Mg1 Mn1 Se2 (P4̄m2) by r2SCAN+rVV10 -> Mg RMS displacement per axis at 0 K 0.061 Å, Mn RMS displacement per axis at 0 K 0.052 Å, Se RMS displacement per axis at 0 K 0.047 Å
Be1 K4 P2 (R3̄m) by r2SCAN+rVV10 -> K RMS displacement per axis at 0 K 0.070 Å, Be RMS displacement per axis at 0 K 0.076 Å, P RMS displacement per axis at 0 K 0.065 Å
Ni (Fm-3m) by DFT (r2SCAN) -> Ni RMS displacement per axis at 0 K 0.039 Å
Al1 S3 Si1 (P3̄1m) by r2SCAN+rVV10 -> Al RMS displacement per axis at 0 K 0.054 Å, Si RMS displacement per axis at 0 K 0.048 Å, S RMS displacement per axis at 0 K 0.050 Å
Sc1 Te2 Tl1 (R3̄m) by r2SCAN+rVV10 -> Tl RMS displacement per axis at 0 K 0.045 Å, Sc RMS displacement per axis at 0 K 0.051 Å, Te RMS displacement per axis at 0 K 0.040 Å
C1 Ga1 Hf3 (Cmcm) by DFT (r2SCAN) -> Hf RMS displacement per axis at 0 K 0.029 Å, Ga RMS displacement per axis at 0 K 0.040 Å, C RMS displacement per axis at 0 K 0.052 Å
Cl9 Cs3 Nb2 (P6₃/mmc) by r2SCAN+rVV10 -> Cs RMS displacement per axis at 0 K 0.050 Å, Nb RMS displacement per axis at 0 K 0.040 Å, Cl RMS displacement per axis at 0 K 0.062 Å
Ti1 W1 (Cmmm) by DFT (r2SCAN) -> Ti RMS displacement per axis at 0 K 0.043 Å, W RMS displacement per axis at 0 K 0.028 Å
Be1 Se2 Zn1 (P4̄m2) by DFT (r2SCAN) -> Zn RMS displacement per axis at 0 K 0.046 Å, Be RMS displacement per axis at 0 K 0.070 Å, Se RMS displacement per axis at 0 K 0.040 Å
Cl4 Li1 V1 (P1̄) by r2SCAN+U+rVV10 -> Li RMS displacement per axis at 0 K 0.101 Å, V RMS displacement per axis at 0 K 0.047 Å, Cl RMS displacement per axis at 0 K 0.057 Å
Ba1 S3 Sn2 (P2₁/m) by r2SCAN+rVV10 -> Ba RMS displacement per axis at 0 K 0.042 Å, Sn RMS displacement per axis at 0 K 0.044 Å, S RMS displacement per axis at 0 K 0.057 Å
Ba2 Bi2 O7 (Imma) by DFT (r2SCAN) -> Ba RMS displacement per axis at 0 K 0.039 Å, Bi RMS displacement per axis at 0 K 0.027 Å, O RMS displacement per axis at 0 K 0.061 Å